Computed values

r²SCAN+rVV10 run on amorphous Si3N4, one He atom, at one cell's bottleneck, in a ring of 4 Si and 4 N atoms, centred 1.62 Å from the nearest atom of the undisturbed glass, closest contact He to Si 1.78 Å, at the transition state (remark: a learned potential made the glass) finished: maximum guest harmonic frequency in the frozen-host approximation = 1020 cm⁻¹, 2nd highest harmonic normal-mode frequency of the gas species with the glass network fixed = 660 cm⁻¹
r²SCAN+rVV10 run on amorphous Si4O5N2, one Ar atom, at one cell's lowest site, centred 2.66 Å from the nearest atom of the undisturbed glass, closest contact Ar to O 2.81 Å, at rest (remark: a learned potential made the glass) finished: maximum guest harmonic frequency in the frozen-host approximation = 160 cm⁻¹, 2nd highest harmonic normal-mode frequency of the gas species with the glass network fixed = 100 cm⁻¹, 3rd highest harmonic frequency from the guest-only partial Hessian = 60 cm⁻¹
r²SCAN+rVV10 run on organosilicate glass (SiCOH) with CH2 as a quarter of its bridges (modelled as Si32C16O48H32), one H2O molecule, at one cell's bottleneck, in a ring of 8 Si, 2 C and 6 O atoms, centred 1.51 Å from the nearest atom of the undisturbed glass, closest contact H to O 1.78 Å, at the transition state (remark: the glass is a bond-switching model) finished: maximum guest harmonic frequency in the frozen-host approximation = 3830 cm⁻¹, 2nd highest harmonic normal-mode frequency of the gas species with the glass network fixed = 3670 cm⁻¹, 3rd highest harmonic frequency from the guest-only partial Hessian = 1620 cm⁻¹, 4th highest harmonic vibrational wavenumber of the guest in the rigid glass = 560 cm⁻¹, 5th highest harmonic vibrational wavenumber of the guest in the rigid glass = 360 cm⁻¹, 6th highest harmonic vibrational wavenumber of the guest in the rigid glass = 260 cm⁻¹
r²SCAN+rVV10 run on hydrogenated amorphous silicon carbonitride (SiCN:H) with 39% H (modelled as Si36N22C28H54), one CO molecule, at one cell's lowest site, centred 2.4 Å from the nearest atom of the undisturbed glass, closest contact C to H 2.45 Å, at rest (remark: the glass is a bond-switching model; for the intact gas, which may also react with the glass) finished: maximum guest harmonic frequency in the frozen-host approximation = 2160 cm⁻¹, 2nd highest harmonic normal-mode frequency of the gas species with the glass network fixed = 170 cm⁻¹, 3rd highest harmonic frequency from the guest-only partial Hessian = 150 cm⁻¹, 4th highest harmonic vibrational wavenumber of the guest in the rigid glass = 120 cm⁻¹, 5th highest harmonic vibrational wavenumber of the guest in the rigid glass = 80 cm⁻¹, 6th highest harmonic vibrational wavenumber of the guest in the rigid glass = 70 cm⁻¹